| Crystal | Symmetry | System | Theory | Remark | Calculated largest energy gap near the Fermi level [eV] | Calculated E_LUMO − E_HOMO [eV] |
|---|---|---|---|---|---|---|
| SrFeO6I | P312 | S substituting for I, 1 in 6 | r2SCAN+rVV10 | not the ground state | 0.594 | 0.000 |